According to r2SCAN+U+rVV10, monoclinic CrI₃ has a Cr root mean square displacement (1D RMSD) at 0 K of 0.045 Å and an I root mean square displacement (1D RMSD) at 0 K of 0.044 Å.

At the r²SCAN level, stillwellite-type PrGeBO₅ (P3₁, #144) shows a Pr root mean square displacement (1D RMSD) at 0 K of 0.032 Å, a Ge root mean square displacement (1D RMSD) at 0 K of 0.034 Å, a B root mean square displacement (1D RMSD) at 0 K of 0.050 Å and an O root mean square displacement (1D RMSD) at 0 K of 0.057 Å.

According to r²SCAN, CaIn2O4 (Fd-3m) has a Ca root mean square displacement (1D RMSD) at 0 K of 0.046 Å, an In root mean square displacement (1D RMSD) at 0 K of 0.034 Å and an O root mean square displacement (1D RMSD) at 0 K of 0.055 Å.

According to r2SCAN+U+rVV10, tetragonal K₂WBr₆ (I4/m, #87) has a K root mean square displacement (1D RMSD) at 0 K of 0.076 Å, a W root mean square displacement (1D RMSD) at 0 K of 0.037 Å and a Br root mean square displacement (1D RMSD) at 0 K of 0.054 Å.

At the r2SCAN+U+rVV10 level, tetragonal Cs₃FeBr₅ (I4/mcm, #140) shows a Cs root mean square displacement (1D RMSD) at 0 K of 0.052 Å, a Fe root mean square displacement (1D RMSD) at 0 K of 0.054 Å and a Br root mean square displacement (1D RMSD) at 0 K of 0.060 Å.

At the r²SCAN level, cubic Y₆Zn₂₃ (Fm3̄m, #225) shows an Y root mean square displacement (1D RMSD) at 0 K of 0.040 Å and a Zn root mean square displacement (1D RMSD) at 0 K of 0.046 Å.

At the r2SCAN+rVV10 level, C12H12Ag2N8Zn (P-421c) shows an Ag root mean square displacement (1D RMSD) at 0 K of 0.048 Å, a Zn root mean square displacement (1D RMSD) at 0 K of 0.046 Å, a C root mean square displacement (1D RMSD) at 0 K of 0.068 Å, a N root mean square displacement (1D RMSD) at 0 K of 0.065 Å and a H root mean square displacement (1D RMSD) at 0 K of 0.142 Å.

According to r²SCAN, double perovskite Sr₂CeIrO₆ has a Sr root mean square displacement (1D RMSD) at 0 K of 0.043 Å, a Ce root mean square displacement (1D RMSD) at 0 K of 0.030 Å, an Ir root mean square displacement (1D RMSD) at 0 K of 0.025 Å and an O root mean square displacement (1D RMSD) at 0 K of 0.060 Å.

According to r²SCAN, tetragonal MgZrN₂ (I4₁/amd, #141) has a Mg root mean square displacement (1D RMSD) at 0 K of 0.052 Å, a Zr root mean square displacement (1D RMSD) at 0 K of 0.033 Å and a N root mean square displacement (1D RMSD) at 0 K of 0.052 Å.

According to r2SCAN+rVV10, tetragonal CsNaSe (P4/nmm, #129) has a Cs root mean square displacement (1D RMSD) at 0 K of 0.050 Å, a Na root mean square displacement (1D RMSD) at 0 K of 0.070 Å and a Se root mean square displacement (1D RMSD) at 0 K of 0.050 Å.

According to r²SCAN, agmantinite (Ag₂MnSnS₄) has an Ag root mean square displacement (1D RMSD) at 0 K of 0.057 Å, a Mn root mean square displacement (1D RMSD) at 0 K of 0.053 Å, a Sn root mean square displacement (1D RMSD) at 0 K of 0.041 Å and a S root mean square displacement (1D RMSD) at 0 K of 0.056 Å.

According to r2SCAN+U, monoclinic Mg₂Mn(PO₄)₂ (P2₁/c, #14) has a Mg root mean square displacement (1D RMSD) at 0 K of 0.051 Å, a Mn root mean square displacement (1D RMSD) at 0 K of 0.045 Å, a P root mean square displacement (1D RMSD) at 0 K of 0.040 Å and an O root mean square displacement (1D RMSD) at 0 K of 0.058 Å.

At the r2SCAN+rVV10 level, rhombohedral Ag₂ReCl₆ (R3̄, #148) shows an Ag root mean square displacement (1D RMSD) at 0 K of 0.067 Å, a Re root mean square displacement (1D RMSD) at 0 K of 0.036 Å and a Cl root mean square displacement (1D RMSD) at 0 K of 0.061 Å.

According to r2SCAN+rVV10, tetragonal Zn₂TeSe (P4̄m2, #115) has a Zn root mean square displacement (1D RMSD) at 0 K of 0.049 Å, a Te root mean square displacement (1D RMSD) at 0 K of 0.039 Å and a Se root mean square displacement (1D RMSD) at 0 K of 0.043 Å.

According to r²SCAN, orthorhombic Sc₃FeC₄ (Immm, #71) has a Sc root mean square displacement (1D RMSD) at 0 K of 0.039 Å, a Fe root mean square displacement (1D RMSD) at 0 K of 0.037 Å and a C root mean square displacement (1D RMSD) at 0 K of 0.054 Å.

At the r2SCAN+U level, orthorhombic MgZnMnO₄ (Imma, #74) shows a Mg root mean square displacement (1D RMSD) at 0 K of 0.047 Å, a Zn root mean square displacement (1D RMSD) at 0 K of 0.040 Å, a Mn root mean square displacement (1D RMSD) at 0 K of 0.034 Å and an O root mean square displacement (1D RMSD) at 0 K of 0.050 Å.

At the r2SCAN+rVV10 level, RbGeBr3 (Pna21) shows a Rb root mean square displacement (1D RMSD) at 0 K of 0.063 Å, a Ge root mean square displacement (1D RMSD) at 0 K of 0.051 Å and a Br root mean square displacement (1D RMSD) at 0 K of 0.061 Å.

At the r2SCAN+rVV10 level, Ba6Te3SeS2 (C2/m) shows a Ba root mean square displacement (1D RMSD) at 0 K of 0.041 Å, a Te root mean square displacement (1D RMSD) at 0 K of 0.042 Å, a Se root mean square displacement (1D RMSD) at 0 K of 0.047 Å and a S root mean square displacement (1D RMSD) at 0 K of 0.059 Å.

According to r2SCAN+U, monoclinic Cd₂Mn₃O₈ (C2/m, #12) has a Cd root mean square displacement (1D RMSD) at 0 K of 0.036 Å, a Mn root mean square displacement (1D RMSD) at 0 K of 0.035 Å and an O root mean square displacement (1D RMSD) at 0 K of 0.052 Å.

At the r2SCAN+U level, ZnMnSnO4 (P4122) shows a Zn root mean square displacement (1D RMSD) at 0 K of 0.043 Å, a Mn root mean square displacement (1D RMSD) at 0 K of 0.043 Å, a Sn root mean square displacement (1D RMSD) at 0 K of 0.031 Å and an O root mean square displacement (1D RMSD) at 0 K of 0.054 Å.

At the r2SCAN+rVV10 level, trigonal CrSe₂ (P3̄m1, #164) shows a Cr root mean square displacement (1D RMSD) at 0 K of 0.049 Å and a Se root mean square displacement (1D RMSD) at 0 K of 0.044 Å.

According to r2SCAN+rVV10, ZnInAsTe (R3m) has a Zn root mean square displacement (1D RMSD) at 0 K of 0.050 Å, an In root mean square displacement (1D RMSD) at 0 K of 0.042 Å, an As root mean square displacement (1D RMSD) at 0 K of 0.043 Å and a Te root mean square displacement (1D RMSD) at 0 K of 0.039 Å.

At the r2SCAN+rVV10 level, monoclinic CaSnS₂ (P2₁/m, #11) shows a Ca root mean square displacement (1D RMSD) at 0 K of 0.052 Å, a Sn root mean square displacement (1D RMSD) at 0 K of 0.046 Å and a S root mean square displacement (1D RMSD) at 0 K of 0.054 Å.

At the r²SCAN level, A15 V₃Ga (Pm3̄n, #223) shows a V root mean square displacement (1D RMSD) at 0 K of 0.042 Å and a Ga root mean square displacement (1D RMSD) at 0 K of 0.038 Å.

At the r²SCAN level, tetragonal BaPdGe₃ (I4mm, #107) shows a Ba root mean square displacement (1D RMSD) at 0 K of 0.038 Å, a Pd root mean square displacement (1D RMSD) at 0 K of 0.038 Å and a Ge root mean square displacement (1D RMSD) at 0 K of 0.044 Å.

At the r2SCAN+U level, Mg8Mn3O11 (R-3m) shows a Mg root mean square displacement (1D RMSD) at 0 K of 0.048 Å, a Mn root mean square displacement (1D RMSD) at 0 K of 0.042 Å and an O root mean square displacement (1D RMSD) at 0 K of 0.052 Å.

At the r²SCAN level, hexagonal SrCdOS (P6₃mc, #186) shows a Sr root mean square displacement (1D RMSD) at 0 K of 0.043 Å, a Cd root mean square displacement (1D RMSD) at 0 K of 0.043 Å, an O root mean square displacement (1D RMSD) at 0 K of 0.061 Å and a S root mean square displacement (1D RMSD) at 0 K of 0.054 Å.

At the r²SCAN level, orthorhombic Ta₂Ni₃S₈ (Pbam, #55) shows a Ni root mean square displacement (1D RMSD) at 0 K of 0.041 Å, a Ta root mean square displacement (1D RMSD) at 0 K of 0.029 Å and a S root mean square displacement (1D RMSD) at 0 K of 0.047 Å.

According to r2SCAN+U, monoclinic CaLaMnMoO₆ (Pc, #7) has a Ca root mean square displacement (1D RMSD) at 0 K of 0.051 Å, a La root mean square displacement (1D RMSD) at 0 K of 0.035 Å, a Mn root mean square displacement (1D RMSD) at 0 K of 0.042 Å, a Mo root mean square displacement (1D RMSD) at 0 K of 0.032 Å and an O root mean square displacement (1D RMSD) at 0 K of 0.060 Å.

At the r²SCAN level, monoclinic Mg₃PtO₂(BO₃)₂ (C2/m, #12) shows a Mg root mean square displacement (1D RMSD) at 0 K of 0.050 Å, a Pt root mean square displacement (1D RMSD) at 0 K of 0.024 Å, a B root mean square displacement (1D RMSD) at 0 K of 0.050 Å and an O root mean square displacement (1D RMSD) at 0 K of 0.052 Å.

At the r²SCAN level, double perovskite NaCa₂IO₆ shows a Na root mean square displacement (1D RMSD) at 0 K of 0.059 Å, a Ca root mean square displacement (1D RMSD) at 0 K of 0.049 Å, an I root mean square displacement (1D RMSD) at 0 K of 0.029 Å and an O root mean square displacement (1D RMSD) at 0 K of 0.058 Å.

At the r²SCAN level, orthorhombic Y₃Pd₂Si₃ (Cmcm, #63) shows an Y root mean square displacement (1D RMSD) at 0 K of 0.038 Å, a Pd root mean square displacement (1D RMSD) at 0 K of 0.040 Å and a Si root mean square displacement (1D RMSD) at 0 K of 0.051 Å.